1. La4SeS3F4 (Fmm2): r2SCAN average bond length from Se to its 12 closest atoms 3.157 Å